Simulation summary

Hf2SnGeSi2N8 (Pm) by DFT (PBEsol) (remark: doubtful: the cell and its end members may not have kept one structure) → formation energy referenced to the Pm phases of Sn3GeSi2N8 and Hf3GeSi2N8 2.584 meV/atom